{"formula": "non-crystalline Ga-Zn oxide of metal composition Ga:Zn = 1:5", "case": "O atom (bonded to 1 Ga and 2 Zn; 2.92 Å from the defect) at interstitial H (charge -1; as H on metal; nearest metals Zn at 1.6 Å, Zn at 1.7 Å, Ga at 3.3 Å, Zn at 3.4 Å and Zn at 3.5 Å)", "xc": "HSE06 on r2SCAN geometries", "remark": "such values missed their lab check; a learned potential made the glass; usually not the lowest form at this charge; includes a lasting rearrangement of the glass", "¹⁷O QCC (C_Q) [MHz]": 6.52}
{"formula": "amorphous In-Zn oxide (In:Zn = 5:1)", "case": "O atom (bonded to 3 In and 1 Zn; 3.22 Å from the defect) at an O vacancy (charge +2; the missing O was bonded to 3 In; nearest metals In at 2.1 Å, In at 2.1 Å, In at 2.7 Å, Zn at 3.0 Å and In at 3.8 Å)", "xc": "r²SCAN", "remark": "such values missed their lab check; a learned potential made the glass", "¹⁷O QCC (C_Q) [MHz]": 1.54, "η_Q": 0.33}
{"formula": "non-crystalline Ga-Zn oxide of metal composition Ga:Zn = 5:1", "case": "O atom (bonded to 3 Ga; 3.53 Å from the defect) at interstitial H (charge -1; as H on metal; nearest metals Zn at 1.7 Å, Ga at 1.7 Å, Ga at 2.6 Å, Ga at 2.6 Å and Ga at 3.3 Å)", "xc": "r²SCAN", "remark": "such values missed their lab check; a learned potential made the glass; usually not the lowest form at this charge", "¹⁷O QCC (C_Q) [MHz]": 4.44, "η_Q": 0.60}
{"formula": "amorphous In-Ga oxide (In:Ga = 1:5)", "case": "O atom (bonded to 3 Ga; 2.44 Å from the defect) at interstitial H (charge -1; as a hydroxyl; nearest metals Ga at 2.4 Å, Ga at 2.5 Å, In at 2.6 Å, Ga at 3.0 Å and Ga at 3.1 Å)", "xc": "HSE06 on r2SCAN geometries", "remark": "such values missed their lab check; a learned potential made the glass; metals trap two of the electrons, and in HSE06 such forms are almost never as stable as charge +1", "¹⁷O QCC (C_Q) [MHz]": 6.48}